First-principles data

r²SCAN run on YbAg3Al2 [Cmmm] finished: width of the hyperbolic region = 0.00 eV, mean imaginary part of the interband dielectric function from 800 to 2500 nm = 40
r²SCAN run on Ca2Pt4Al3Si [No. 115] finished: width of the hyperbolic region = 0.00 eV, mean imaginary part of the interband dielectric function from 800 to 2500 nm = 50